We ran PBEsol on r²SCAN geometries on Al-site Sb in NbAl3 (space group I4/mmm, No. 139) (lowest-energy inequivalent site) (remark: not checked against measurements) and found that its Sb impurity formation energy, referenced to bulk Sb and bulk Al is 1.04 eV. We ran RPBE on r²SCAN geometries on an interstitial Sn atom in V2AlC (space group P6_3/mmc, No. 194) (remark: not checked against measurements; it pushes an atom of Al off its site) and found that its solution energy of Sn relative to bulk Sn is 4.03 eV. We ran RPBE on r²SCAN geometries on N-site Si in V2N (space group P-31m, No. 162) (lowest-energy inequivalent site, rich limits bounded by the elemental phases or spontaneous vacancy formation, competing compounds not considered) (remark: not checked against measurements) and found that its Si impurity formation energy in the V-rich limit, referenced to bulk Si is 2.24 eV and its Si impurity formation energy in the N-rich limit, referenced to bulk Si is 4.78 eV. We ran r2SCAN on Al-site Fe in RhAl (space group Pm-3m, No. 221) (chemical-potential range limited by precipitation of the pure elements or by vacancies forming spontaneously, without other compounds as competing phases) (remark: not checked against measurements) and found that its Fe impurity formation energy in the Rh-rich limit, referenced to bulk Fe is -0.37 eV and its Fe impurity formation energy in the Al-rich limit, referenced to bulk Fe is 1.41 eV. When Si-site Rh in WSi2 (space group I4/mmm, No. 139) is calculated with PBEsol on r²SCAN geometries (remark: not checked against measurements; may not be converged with the cell's size), the Rh impurity formation energy, referenced to bulk Rh and bulk Si is 2.24 eV. We ran optB86b-vdW on r²SCAN geometries on Ta-site Cd in Ta2C (space group P-3m1, No. 164) (remark: not checked against measurements) and found that its Cd impurity formation energy, referenced to bulk Cd and bulk Ta is 3.69 eV. When interstitial O in Nb2N (space group P-31m) (most stable site, O next to 6 Nb and 2 N, O taken from H2O with release of H2) is calculated with PBEsol on rescaled r²SCAN geometries (remark: not checked against measurements), the solution energy without ZPE correction is 0.03 eV and the energy of solution corrected for zero-point vibrations using r2SCAN frequencies is -0.19 eV. We ran r²SCAN+rVV10 on r²SCAN geometries on interstitial Ge in amorphous AlN (charge +2, Fermi level at the gap centre, ⟨lowest-energy site⟩ averaged over the simulation cells) (remark: not checked against measurements; a learned potential made the glass) and found that its solution energy relative to bulk Ge is 2.23 eV and its formation energy with μ_Ge set to the energy of an isolated Ge atom is -1.82 eV. We ran r2SCAN on interstitial Zn in amorphous Si2N2O (charge state q = 0, lowest-energy site per supercell, averaged over supercells) (remark: not checked against measurements; a learned potential made the glass; the guest binds to a flaw of the glass in some cells; the glass settled further in some cells) and found that its solution energy relative to bulk Zn is 0.79 eV and its formation energy with μ_Zn set to the energy of an isolated Zn atom is -0.68 eV. When Zr-site Y in ZrC (space group Fm-3m, No. 225) is calculated with r2SCAN (remark: not checked against measurements), the Y impurity formation energy, referenced to bulk Y and bulk Zr is 1.81 eV. When interstitial Ir in amorphous La2O3 (charge +1, Fermi level at the gap centre, ⟨lowest-energy site⟩ averaged over the simulation cells) is calculated with r2SCAN (remark: not checked against measurements; a learned potential made the glass; the glass settled further in some cells), the solution energy relative to bulk Ir is 1.48 eV and the formation energy with μ_Ir set to the energy of an isolated Ir atom is -5.62 eV. We ran HSE06 on r²SCAN geometries on interstitial Ir in amorphous La2Hf2O7 (charge +3, Fermi level at the gap centre, ⟨lowest-energy site⟩ averaged over the simulation cells) (remark: not checked against measurements; a learned potential made the glass; the glass settled further in some cells) and found that its formation energy with μ_Ir set to the energy of an isolated Ir atom is -3.05 eV.